Simulation summary

r2SCAN+rVV10 run on isolated Cu atom adsorbed on W(110) covered by two pseudomorphic Pd overlayers (remark: the added element's arrangement is assumed) finished: ΔE for adatom–surface atom exchange = 0.382 eV
r2SCAN+rVV10 run on a single Mo adatom on one layer of pseudomorphic Zn on Cu(100) (remark: the adatom is metastable, as it's lower once it enters or rearranges the surface; the adatom is partly embedded, or the surface buckles under it; probably depends on the cell's size; the added element's arrangement is assumed) finished: ΔE for adatom–surface atom exchange = -1.327 eV
RPBE run on single Ru adatom on Co(0001) with 0.25 ML Pb substituted into the top layer (remark: the adatom is metastable, as it's lower once it enters or rearranges the surface; the added element's arrangement is assumed) finished: ΔE for adatom–surface atom exchange = -1.243 eV
r2SCAN+rVV10 run on isolated Mo atom adsorbed on Ir(111) covered by two pseudomorphic Cu overlayers (remark: the adatom is metastable, as it's lower once it enters or rearranges the surface; functionals disagree on its spin; the added element's arrangement is assumed) finished: ΔE for adatom–surface atom exchange = -0.940 eV
DFT-PBEsol run on a single Mo adatom on Ta(110) with Co in a quarter of its top layer (remark: the adatom is metastable, as it's lower once it enters or rearranges the surface; the added element's arrangement is assumed) finished: ΔE for adatom–surface atom exchange = -0.465 eV
r2SCAN+rVV10 run on a single Cu adatom on two layers of pseudomorphic Pd on Mo(110) (remark: the adatom is partly embedded, or the surface buckles under it; probably depends on the cell's size; the added element's arrangement is assumed) finished: ΔE for adatom–surface atom exchange = 0.276 eV
r2SCAN+rVV10 run on a single Al adatom on Al(111) with Zn in a quarter of its top layer (remark: the added element's arrangement is assumed) finished: ΔE for adatom–surface atom exchange = -0.139 eV
DFT-PBEsol run on isolated Ru atom adsorbed on Rh(111) covered by two pseudomorphic Cu overlayers (remark: the added element's arrangement is assumed) finished: ΔE for adatom–surface atom exchange = -1.326 eV
r2SCAN+rVV10 run on single Mo adatom on Ru(0001) with 0.25 ML Au substituted into the top layer (remark: the program warned about an electronic state; the slab's magnetism may be an artefact; the added element's arrangement is assumed) finished: ΔE for adatom–surface atom exchange = -0.942 eV